DFT results

InGa2N3 in Imm2 (at 5 GPa) was studied in hybrid DFT (HSE06), where its computed energy gap equals 2.05 eV.